Simulation summary

1. a single Cu adatom on Re(0001): transition-state theory on PBEsol with r2SCAN+rVV10's prefactor (remark: the same calculation in r2SCAN+rVV10 missed its lab check on barriers) hopping rate per path in the easiest direction at 25 °C 9.5e+08 s⁻¹, hopping rate per path in the easiest direction at 100 °C 4.6e+09 s⁻¹, hopping rate per path in the easiest direction at 250 °C 2.8e+10 s⁻¹, hopping rate per path in the easiest direction at 400 °C 7.4e+10 s⁻¹
2. Co adatom on Mo(211): transition-state theory on r2SCAN+rVV10 (remark: this method missed its lab check on barriers; functionals disagree on its spin; the slab's magnetism may be an artefact) hopping rate per path in the easiest direction at 25 °C 470000 s⁻¹, hopping rate per path in the easiest direction at 100 °C 1e+07 s⁻¹, hopping rate per path in the easiest direction at 250 °C 3.5e+08 s⁻¹, hopping rate per path in the easiest direction at 400 °C 2.5e+09 s⁻¹
3. isolated Ge adatom on the bare ZrN(100) surface: transition-state theory on rev-vdW-DF2 with r2SCAN+rVV10's prefactor (remark: the same calculation in r2SCAN+rVV10 missed its lab check on barriers; the program warned about an electronic state) hopping rate per path in the easiest direction at 25 °C 4.1e-12 s⁻¹, hopping rate per path in the easiest direction at 100 °C 2.7e-07 s⁻¹, hopping rate per path in the easiest direction at 250 °C 0.087 s⁻¹, hopping rate per path in the easiest direction at 400 °C 97 s⁻¹
4. lone Ag atom adsorbed on H-covered Ge(100)-2×1 (two H per dimer, one on each Ge atom): transition-state theory on HSE06//r2SCAN+rVV10 with r2SCAN+rVV10's prefactor (remark: the same calculation in r2SCAN+rVV10 missed its lab check on barriers; it lies within the top layers, so is no ordinary adatom; only a scale, as the barrier is under 3 kT) hopping rate per path in the easiest direction at 25 °C 5.8e+11 s⁻¹, hopping rate per path in the easiest direction at 100 °C 6.7e+11 s⁻¹, hopping rate per path in the easiest direction at 250 °C 7.9e+11 s⁻¹, hopping rate per path in the easiest direction at 400 °C 8.6e+11 s⁻¹
5. single W adatom on monolayer h-BN under 3% of biaxial tension: transition-state theory on HSE06//r2SCAN+rVV10 (remark: the same calculation in r2SCAN+rVV10 missed its lab check on barriers; functionals disagree on its spin; the prefactor is assumed, and may be tenfold off; only a scale, as the barrier is under 3 kT) hopping rate per path in the easiest direction at 25 °C 3.3e+12 s⁻¹, hopping rate per path in the easiest direction at 100 °C 4.7e+12 s⁻¹, hopping rate per path in the easiest direction at 250 °C 7.6e+12 s⁻¹, hopping rate per path in the easiest direction at 400 °C 1.1e+13 s⁻¹
6. single Ge atom adsorbed on Si(111) with a monolayer of F (one atop each top-layer Si atom): transition-state theory on HSE06//r2SCAN+rVV10 with r2SCAN+rVV10's prefactor (remark: the same calculation in r2SCAN+rVV10 missed its lab check on barriers; the adatom is metastable, as it's lower once it enters or rearranges the surface; an idealized termination; only a scale, as the barrier is under 3 kT) hopping rate per path in the easiest direction at 400 °C 9.7e+10 s⁻¹
7. isolated Sn atom adsorbed on the basal plane of single-layer 1T-ZrS₂: transition-state theory on PBEsol with r2SCAN+rVV10's prefactor (remark: the same calculation in r2SCAN+rVV10 missed its lab check on barriers) hopping rate per path in the easiest direction at 25 °C 42000 s⁻¹, hopping rate per path in the easiest direction at 100 °C 1.5e+06 s⁻¹, hopping rate per path in the easiest direction at 250 °C 9.1e+07 s⁻¹, hopping rate per path in the easiest direction at 400 °C 8.7e+08 s⁻¹
8. single W adatom on 1.5%-biaxially-tensile-strained monolayer WS₂: transition-state theory on HSE06//r2SCAN+rVV10 with r2SCAN+rVV10's prefactor (remark: the same calculation in r2SCAN+rVV10 missed its lab check on barriers; the adatom is metastable, as it's lower once it enters or rearranges the surface) hopping rate per path in the easiest direction at 25 °C 6.6e+07 s⁻¹, hopping rate per path in the easiest direction at 100 °C 6.4e+08 s⁻¹, hopping rate per path in the easiest direction at 250 °C 8.5e+09 s⁻¹, hopping rate per path in the easiest direction at 400 °C 3.6e+10 s⁻¹
9. a single Pd adatom on Al(100): transition-state theory on r2SCAN+rVV10 (remark: this method missed its lab check on barriers; the adatom is partly embedded, or the surface buckles under it) hopping rate per path in the easiest direction at 25 °C 1.4e-10 s⁻¹, hopping rate per path in the easiest direction at 100 °C 4.8e-06 s⁻¹, hopping rate per path in the easiest direction at 250 °C 0.71 s⁻¹, hopping rate per path in the easiest direction at 400 °C 530 s⁻¹
10. a single S adatom on bare AlN(10-10): transition-state theory on PBEsol with r2SCAN+rVV10's prefactor (remark: the same calculation in r2SCAN+rVV10 missed its lab check on barriers; assumes that the spin changes freely along the path) hopping rate per path in the easiest direction at 25 °C 7.9e-14 s⁻¹, hopping rate per path in the easiest direction at 100 °C 1.5e-08 s⁻¹, hopping rate per path in the easiest direction at 250 °C 0.015 s⁻¹, hopping rate per path in the easiest direction at 400 °C 33 s⁻¹
11. a single Pt adatom on Co(0001) under 3% of biaxial tension: transition-state theory on RPBE (remark: not checked against measurements; only a scale, as the barrier is under 3 kT) hopping rate per path in the easiest direction at 400 °C 1e+11 s⁻¹
12. Ta/Ru(0001) (single adatom, 3% biaxial compression): transition-state theory on PBEsol with r2SCAN+rVV10's prefactor (remark: not checked against measurements) hopping rate per path in the easiest direction at 25 °C 5700 s⁻¹, hopping rate per path in the easiest direction at 100 °C 300000 s⁻¹, hopping rate per path in the easiest direction at 250 °C 2.8e+07 s⁻¹, hopping rate per path in the easiest direction at 400 °C 3.4e+08 s⁻¹
13. Ag adatom on Nb(110): transition-state theory on PBEsol with r2SCAN+rVV10's prefactor (remark: the same calculation in r2SCAN+rVV10 missed its lab check on barriers) hopping rate per path in the easiest direction at 25 °C 5.8e+07 s⁻¹, hopping rate per path in the easiest direction at 100 °C 4.1e+08 s⁻¹, hopping rate per path in the easiest direction at 250 °C 3.8e+09 s⁻¹, hopping rate per path in the easiest direction at 400 °C 1.3e+10 s⁻¹
14. a single Ta adatom on Pt(111) under 1.5% of biaxial tension: transition-state theory on RPBE with PBEsol's prefactor (remark: not checked against measurements) hopping rate per path in the easiest direction at 25 °C 2.4e+07 s⁻¹, hopping rate per path in the easiest direction at 100 °C 2.6e+08 s⁻¹, hopping rate per path in the easiest direction at 250 °C 3.9e+09 s⁻¹, hopping rate per path in the easiest direction at 400 °C 1.8e+10 s⁻¹
15. adsorbed Ru monomer on a pseudomorphic Rh double layer on Cu(111): transition-state theory on r2SCAN+rVV10 (remark: not checked against measurements; a lower site may have been missed; the adatom is metastable, as it's lower once it enters or rearranges the surface; a lower route may have been missed; the adatom is partly embedded, or the surface buckles under it; probably depends on the cell's size; functionals disagree on its spin; the slab's magnetism may be an artefact; the added element's arrangement is assumed; the prefactor is assumed, and may be tenfold off) hopping rate per path in the easiest direction at 25 °C 9.5e+07 s⁻¹, hopping rate per path in the easiest direction at 100 °C 1.1e+09 s⁻¹, hopping rate per path in the easiest direction at 250 °C 2e+10 s⁻¹, hopping rate per path in the easiest direction at 400 °C 1e+11 s⁻¹
16. isolated F adatom on the bare MgO(100) surface: transition-state theory on PBEsol with r2SCAN+rVV10's prefactor (remark: the same calculation in r2SCAN+rVV10 missed its lab check on barriers; only a scale, as the barrier is under 3 kT) hopping rate per path in the easiest direction at 25 °C 1.8e+12 s⁻¹, hopping rate per path in the easiest direction at 100 °C 2.1e+12 s⁻¹, hopping rate per path in the easiest direction at 250 °C 2.5e+12 s⁻¹, hopping rate per path in the easiest direction at 400 °C 2.7e+12 s⁻¹